Computed values

Within DFT-HSE06, Cu4 Mo1 Nb1 Ti6 [Pmmm] (superlattice, 2/2 stacking) (remark: doubtful: it includes the strain energy of another functional's geometry) is found to have a formation energy per atom of -0.01 eV/atom. ordered WSi0.5Ge1.5 [Amm2] was studied in DFT-HSE06, where its density of states within about 0.4 eV of the Fermi energy equals 0.123 states/eV per atom, its VRH shear modulus G equals 179.1 GPa, its E_Hill equals 418.2 GPa, its νH equals 0.167, its polycrystalline longitudinal elastic wave velocity vl equals 6.196 km s⁻¹ and its vt (polycrystal) equals 3.916 km s⁻¹. Bi2 Hg4 Sr1 [R-3m] was studied in PET-OMAD-S (machine-learned potential), where its VRH shear modulus G equals 4.94 GPa, its E_Hill equals 14.20 GPa, its C11 equals 52.14 GPa, its C12 equals 43.57 GPa, its C13 equals 24.04 GPa and its C33 equals 57.89 GPa. Within SevenNet-0 (machine-learned potential), Au2 Cr3 V3 [R32] (superlattice, 1/1 stacking) is found to have a cell volume per atom of 14.0 A^3/atom.